According to r²SCAN, LiAgLuBiTe4 (space group P2/m) has a mean interatomic distance between lithium and its 6 nearest neighbouring atoms of 3.095 Å and a mean interatomic distance between silver and its 6 nearest neighbouring atoms of 3.018 Å.